Relaxed structures from a DFT study of the Al-terminated θ-CuAl2(110) / 7 atomic planes of Ti-terminated rock-salt TiN(111) / Al-terminated θ-CuAl2(110) junction

They can include metastable forms and reference structures, such as a clean host or a free molecule. Learned potentials proposed many of the starting structures, and made any amorphous part.

One of the parted halves (Al70Cu42N57Ti76), relaxed in r2SCAN with the first 49 atoms held:
245
Lattice="12.8327 0 0 -6.3203 11.2337 0 0 0 44" pbc="T T F"
Al 7.814 0.327 6.5
Al 3.245 1.932 6.5
Al -1.324 3.537 6.5
Al 6.939 5.142 6.5
Al 2.37 6.746 6.5
Al -2.2 8.351 6.5
Al 6.064 9.956 6.5
Cu 1.398 0.327 7.26
Cu 11.946 1.13 7.26
Cu 9.661 1.932 7.26
Cu 7.377 2.734 7.26
Cu 5.092 3.537 7.26
Cu 2.807 4.339 7.26
Cu 0.523 5.142 7.26
Cu -1.762 5.944 7.26
Cu 8.786 6.746 7.26
Cu 6.501 7.549 7.26
Cu 4.217 8.351 7.26
Cu 1.932 9.154 7.26
Cu -0.353 9.956 7.26
Cu -2.637 10.758 7.26
Al 5.53 1.13 8.019
Al 0.96 2.734 8.019
Al 9.224 4.339 8.019
Al 4.654 5.944 8.019
Al 0.085 7.549 8.019
Al -4.484 9.154 8.019
Al 3.779 10.758 8.019
Al 0 0.001 9.372
Al 2.796 0.653 9.372
Al 8.264 1.606 9.372
Al 11.059 2.258 9.372
Al 3.694 3.21 9.372
Al 6.49 3.863 9.372
Al -0.875 4.815 9.372
Al 1.921 5.468 9.372
Al 7.388 6.42 9.372
Al -2.649 7.073 9.372
Al 2.819 8.025 9.372
Al 5.614 8.678 9.372
Al -1.751 9.63 9.372
Al 1.045 10.282 9.372
Al 5.53 1.13 10.725
Al 0.96 2.734 10.725
Al 9.224 4.339 10.725
Al 4.654 5.944 10.725
Al 0.085 7.549 10.725
Al -4.484 9.154 10.725
Al 3.779 10.758 10.725
Cu -2.641 10.758 11.437
Cu 1.404 0.31 11.48
Cu 11.953 1.126 11.495
Cu 9.667 1.927 11.513
Cu 7.397 2.753 11.505
Cu 5.111 3.524 11.497
Cu 2.821 4.307 11.516
Cu 0.526 5.14 11.466
Cu -1.771 5.977 11.521
Cu 8.771 6.761 11.497
Cu 6.483 7.529 11.505
Cu 4.21 8.354 11.509
Cu 1.924 9.157 11.487
Cu -0.362 9.978 11.476
Al -1.314 3.517 12.018
Al 2.358 6.764 12.038
Al 7.803 0.32 12.112
Al 6.073 9.961 12.104
Al 3.246 1.9 12.21
Al 6.94 5.143 12.234
Al -2.2 8.386 12.219
Al 10.783 0.797 13.638
Al 0.587 1.317 13.603
Al 8.946 3.29 13.609
Al 1.297 3.864 13.568
Al -0.227 6.418 13.555
Al 4.932 7.01 13.609
Al 0.455 8.966 13.58
Al 3.104 9.485 13.619
Al -3.983 10.539 13.577
Al -1.295 10.989 13.57
Al 6.236 2.371 13.681
Al 4.238 4.233 13.708
Al -3.186 6.064 13.712
Al 7.636 7.912 13.688
Al -1.429 4.208 14.529
Al 2.494 6.073 14.566
Al 8.34 0.841 14.667
Al 5.559 9.477 14.654
Al 3.709 1.802 14.854
Al 6.957 5.144 14.878
Al -2.695 8.492 14.868
Cu 0.516 5.153 15.766
Cu 3.628 8.076 15.828
Cu 1.493 10 15.808
Cu -2.627 10.77 15.825
Cu 12.341 0.295 15.858
Cu 10.239 2.18 15.86
Al 0.05 2.705 15.944
Cu 7.759 2.86 15.928
Cu 5.357 3.265 15.932
Cu 2.684 3.85 15.901
Cu -1.637 6.469 15.886
Cu 8.5 6.996 15.945
Cu 6.115 7.468 15.914
Al 0.965 7.595 15.913
Cu -0.759 9.278 15.947
Al 6.008 0.74 15.974
Cu 1.792 1.013 15.968
Al -4.94 9.558 15.994
Al 3.754 10.714 15.991
Al 9.374 4.708 16.058
Al 4.575 5.57 16.06
Ti 6.935 5.157 17.895
Ti 3.88 1.061 18.029
Ti -0.885 4.535 18.023
Ti 1.924 5.787 18.026
Ti -2.835 9.25 18.027
Ti 8.86 0.458 18.084
Ti 11.614 1.571 18.144
Ti 1.513 2.815 18.147
Ti 2.255 8.72 18.134
Ti 5.015 9.856 18.095
Ti 6.53 2.212 18.2
Ti 9.26 3.327 18.226
Ti 4.213 4.003 18.205
Ti -3.177 6.297 18.205
Ti 4.607 6.979 18.218
Ti -0.478 7.499 18.152
Ti 7.33 8.086 18.199
Ti -0.125 10.476 18.183
Ti -5.164 11.067 18.186
N 0.846 4.39 19.23
N -3.46 10.864 19.245
N 10.594 0.21 19.28
N 5.523 0.817 19.313
N 0.485 1.42 19.281
N 8.226 1.991 19.317
N 3.197 2.591 19.266
N 10.98 3.17 19.275
N 5.911 3.798 19.288
N 8.607 4.94 19.296
N 3.567 5.576 19.308
N -1.48 6.11 19.286
N 6.292 6.717 19.293
N 1.221 7.324 19.284
N -3.829 7.902 19.298
N 3.928 8.538 19.299
N -1.148 9.086 19.269
N 6.659 9.682 19.304
N 1.576 10.283 19.282
Ti 12.307 0.03 20.502
Ti 7.239 0.619 20.507
Ti 2.186 1.226 20.48
Ti 9.939 1.797 20.502
Ti 4.862 2.386 20.508
Ti -0.176 2.982 20.485
Ti 7.584 3.588 20.502
Ti 2.541 4.181 20.486
Ti -2.494 4.748 20.509
Ti 5.275 5.36 20.494
Ti 0.204 5.935 20.459
Ti 7.965 6.513 20.496
Ti 2.896 7.131 20.499
Ti -2.151 7.719 20.492
Ti 5.619 8.33 20.518
Ti 0.555 8.899 20.496
Ti -4.492 9.48 20.503
Ti 3.268 10.091 20.481
Ti -1.803 10.664 20.47
N 3.863 1.013 21.747
N 1.52 2.791 21.744
N -0.824 4.564 21.745
N 1.882 5.751 21.744
N -0.463 7.515 21.747
N -2.811 9.289 21.749
N -5.164 11.07 21.75
N 8.922 0.425 21.758
N 11.641 1.609 21.75
N 6.57 2.201 21.762
N 9.29 3.376 21.757
N 4.224 3.977 21.755
N 6.941 5.156 21.758
N -3.176 6.33 21.756
N 4.593 6.935 21.759
N 7.312 8.11 21.759
N 2.241 8.708 21.755
N 4.957 9.889 21.755
N -0.112 10.471 21.755
Ti 10.616 0.228 23.015
Ti 5.552 0.819 23.02
Ti 0.497 1.412 23.021
Ti 8.264 2.001 23.029
Ti 3.203 2.595 23.021
Ti 10.98 3.182 23.022
Ti 5.914 3.777 23.023
Ti 0.857 4.368 23.005
Ti 8.63 4.954 23.021
Ti 3.569 5.551 23.02
Ti -1.489 6.139 23.016
Ti 6.283 6.734 23.023
Ti 1.22 7.324 23.016
Ti -3.837 7.912 23.022
Ti 3.93 8.508 23.025
Ti -1.13 9.096 23.019
Ti 6.646 9.689 23.027
Ti 1.581 10.279 23.022
Ti -3.476 10.873 23.009
N 12.306 0.034 24.234
N 7.242 0.623 24.236
N 2.184 1.214 24.231
N 9.957 1.805 24.235
N 4.893 2.397 24.235
N -0.162 2.989 24.229
N 7.605 3.579 24.237
N 2.545 4.172 24.23
N -2.511 4.761 24.234
N 5.258 5.355 24.235
N 0.2 5.944 24.23
N 7.973 6.535 24.236
N 2.91 7.129 24.234
N -2.148 7.715 24.233
N 5.622 8.311 24.237
N 0.561 8.9 24.234
N -4.496 9.492 24.233
N 3.272 10.086 24.235
N -1.789 10.673 24.232
Ti 8.933 0.427 25.365
Ti 3.87 1.018 25.363
Ti 11.646 1.611 25.364
Ti 6.582 2.201 25.366
Ti 1.525 2.793 25.36
Ti 9.297 3.384 25.365
Ti 4.234 3.976 25.364
Ti -0.822 4.564 25.361
Ti 6.948 5.157 25.368
Ti 1.887 5.749 25.36
Ti -3.172 6.338 25.362
Ti 4.599 6.931 25.364
Ti -0.461 7.52 25.36
Ti 7.311 8.114 25.366
Ti 2.251 8.704 25.364
Ti -2.81 9.295 25.363
Ti 4.963 9.89 25.367
Ti -0.101 10.479 25.363
Ti -5.158 11.069 25.362

One of the parted halves (Al70Cu42N57Ti76, net moment 11.6 μB), relaxed in r2SCAN with the first 49 atoms held:
245
Lattice="12.8327 0 0 -6.3203 11.2337 0 0 0 44" pbc="T T F"
Al 7.814 0.327 6.5
Al 3.245 1.932 6.5
Al -1.324 3.537 6.5
Al 6.939 5.142 6.5
Al 2.37 6.746 6.5
Al -2.2 8.351 6.5
Al 6.064 9.956 6.5
Cu 1.398 0.327 7.26
Cu 11.946 1.13 7.26
Cu 9.661 1.932 7.26
Cu 7.377 2.734 7.26
Cu 5.092 3.537 7.26
Cu 2.807 4.339 7.26
Cu 0.523 5.142 7.26
Cu -1.762 5.944 7.26
Cu 8.786 6.746 7.26
Cu 6.501 7.549 7.26
Cu 4.217 8.351 7.26
Cu 1.932 9.154 7.26
Cu -0.353 9.956 7.26
Cu -2.637 10.758 7.26
Al 5.53 1.13 8.019
Al 0.96 2.734 8.019
Al 9.224 4.339 8.019
Al 4.654 5.944 8.019
Al 0.085 7.549 8.019
Al -4.484 9.154 8.019
Al 3.779 10.758 8.019
Al 0 0.001 9.372
Al 2.796 0.653 9.372
Al 8.264 1.606 9.372
Al 11.059 2.258 9.372
Al 3.694 3.21 9.372
Al 6.49 3.863 9.372
Al -0.875 4.815 9.372
Al 1.921 5.468 9.372
Al 7.388 6.42 9.372
Al -2.649 7.073 9.372
Al 2.819 8.025 9.372
Al 5.614 8.678 9.372
Al -1.751 9.63 9.372
Al 1.045 10.282 9.372
Al 5.53 1.13 10.725
Al 0.96 2.734 10.725
Al 9.224 4.339 10.725
Al 4.654 5.944 10.725
Al 0.085 7.549 10.725
Al -4.484 9.154 10.725
Al 3.779 10.758 10.725
Cu -2.641 10.758 11.436
Cu 1.404 0.31 11.481
Cu 11.952 1.126 11.496
Cu 9.667 1.928 11.513
Cu 7.397 2.753 11.505
Cu 5.111 3.524 11.497
Cu 2.821 4.308 11.515
Cu 0.526 5.14 11.466
Cu -1.772 5.977 11.52
Cu 8.771 6.761 11.497
Cu 6.483 7.529 11.505
Cu 4.21 8.354 11.51
Cu 1.924 9.157 11.487
Cu -0.363 9.977 11.476
Al -1.313 3.518 12.019
Al 2.358 6.765 12.039
Al 7.803 0.321 12.11
Al 6.073 9.962 12.103
Al 3.246 1.901 12.208
Al 6.94 5.143 12.233
Al -2.202 8.386 12.22
Al 10.783 0.797 13.639
Al 0.587 1.32 13.604
Al 8.945 3.291 13.609
Al 1.298 3.866 13.568
Al -0.228 6.417 13.555
Al 4.932 7.011 13.609
Al 0.455 8.963 13.578
Al 3.102 9.484 13.619
Al -3.985 10.541 13.577
Al -1.296 10.986 13.571
Al 6.234 2.371 13.679
Al 4.238 4.235 13.708
Al -3.186 6.065 13.712
Al 7.635 7.913 13.687
Al -1.429 4.21 14.53
Al 2.493 6.075 14.568
Al 8.338 0.841 14.663
Al 5.558 9.48 14.654
Al 3.706 1.803 14.851
Al 6.956 5.144 14.877
Al -2.696 8.493 14.869
Cu 0.516 5.155 15.766
Cu 3.629 8.076 15.829
Cu 1.491 10.002 15.805
Cu -2.63 10.772 15.826
Cu 12.337 0.298 15.86
Cu 10.238 2.18 15.86
Al 0.05 2.708 15.945
Cu 7.758 2.86 15.927
Cu 5.355 3.265 15.93
Cu 2.684 3.853 15.901
Cu -1.635 6.471 15.886
Cu 8.498 6.996 15.943
Cu 6.114 7.472 15.915
Al 0.964 7.597 15.913
Cu -0.76 9.282 15.947
Al 6.006 0.743 15.972
Cu 1.79 1.015 15.968
Al -4.942 9.561 15.994
Al 3.751 10.714 15.991
Al 9.372 4.71 16.057
Al 4.576 5.572 16.061
Ti 6.935 5.16 17.896
Ti 3.881 1.065 18.029
Ti -0.884 4.539 18.025
Ti 1.925 5.791 18.025
Ti -2.834 9.254 18.028
Ti 8.862 0.461 18.086
Ti 11.615 1.577 18.145
Ti 1.514 2.82 18.147
Ti 2.254 8.725 18.133
Ti 5.015 9.861 18.095
Ti 6.531 2.215 18.201
Ti 9.261 3.331 18.227
Ti 4.215 4.007 18.205
Ti -3.176 6.301 18.204
Ti 4.608 6.982 18.219
Ti -0.477 7.503 18.152
Ti 7.332 8.09 18.199
Ti -0.123 10.481 18.183
Ti -5.163 11.071 18.187
N 0.847 4.395 19.227
N -3.459 10.868 19.242
N 10.596 0.213 19.278
N 5.524 0.822 19.312
N 0.485 1.425 19.278
N 8.227 1.995 19.314
N 3.198 2.595 19.262
N 10.981 3.175 19.272
N 5.913 3.802 19.286
N 8.608 4.944 19.294
N 3.568 5.58 19.306
N -1.478 6.115 19.283
N 6.293 6.721 19.29
N 1.222 7.329 19.282
N -3.828 7.906 19.294
N 3.929 8.543 19.296
N -1.147 9.09 19.266
N 6.66 9.686 19.302
N 1.578 10.287 19.28
Ti 12.309 0.034 20.499
Ti 7.241 0.624 20.505
Ti 2.187 1.231 20.479
Ti 9.94 1.802 20.499
Ti 4.863 2.39 20.505
Ti -0.176 2.986 20.483
Ti 7.585 3.592 20.499
Ti 2.542 4.185 20.483
Ti -2.491 4.752 20.505
Ti 5.277 5.364 20.491
Ti 0.205 5.939 20.457
Ti 7.966 6.518 20.493
Ti 2.897 7.136 20.496
Ti -2.15 7.723 20.49
Ti 5.621 8.336 20.515
Ti 0.555 8.904 20.493
Ti -4.49 9.484 20.5
Ti 3.269 10.096 20.479
Ti -1.801 10.669 20.467
N 3.865 1.017 21.749
N 1.521 2.795 21.746
N -0.823 4.569 21.748
N 1.883 5.755 21.746
N -0.462 7.519 21.75
N 8.923 0.429 21.761
N 11.643 1.613 21.753
N 6.571 2.206 21.764
N 9.291 3.38 21.76
N 4.225 3.981 21.758
N 6.942 5.161 21.761
N -3.175 6.335 21.757
N 4.593 6.94 21.762
N 7.314 8.115 21.761
N 2.242 8.712 21.758
N -2.81 9.294 21.752
N 4.957 9.895 21.758
N -0.111 10.475 21.757
N -5.163 11.074 21.752
Ti 10.617 0.232 23.011
Ti 5.553 0.823 23.017
Ti 0.498 1.416 23.02
Ti 8.264 2.005 23.027
Ti 3.203 2.599 23.019
Ti 10.981 3.186 23.019
Ti 5.915 3.782 23.02
Ti 0.856 4.372 23.002
Ti 8.631 4.958 23.018
Ti 3.569 5.555 23.018
Ti -1.488 6.144 23.014
Ti 6.284 6.739 23.02
Ti 1.219 7.328 23.014
Ti -3.836 7.917 23.02
Ti 3.93 8.514 23.024
Ti -1.13 9.1 23.017
Ti 6.647 9.693 23.025
Ti 1.581 10.283 23.02
Ti -3.475 10.877 23.005
N 12.308 0.04 24.232
N 7.242 0.627 24.236
N 2.185 1.218 24.229
N 9.959 1.81 24.234
N 4.895 2.401 24.233
N -0.16 2.994 24.228
N 7.607 3.584 24.236
N 2.546 4.176 24.229
N -2.51 4.766 24.232
N 5.26 5.36 24.235
N 0.201 5.947 24.229
N 7.974 6.54 24.235
N 2.91 7.134 24.233
N -2.147 7.72 24.232
N 5.623 8.316 24.236
N 0.561 8.904 24.232
N -4.494 9.497 24.231
N 3.274 10.091 24.234
N -1.788 10.677 24.231
Ti 8.935 0.433 25.371
Ti 3.873 1.022 25.369
Ti 11.648 1.616 25.369
Ti 6.584 2.205 25.371
Ti 1.527 2.798 25.365
Ti 9.3 3.389 25.371
Ti 4.236 3.98 25.369
Ti -0.821 4.568 25.367
Ti 6.95 5.162 25.374
Ti 1.889 5.753 25.365
Ti -3.169 6.342 25.367
Ti 4.601 6.937 25.368
Ti -0.459 7.525 25.365
Ti 7.313 8.12 25.372
Ti 2.252 8.71 25.369
Ti -2.808 9.299 25.368
Ti 4.967 9.896 25.372
Ti -0.099 10.482 25.368
Ti -5.155 11.073 25.367
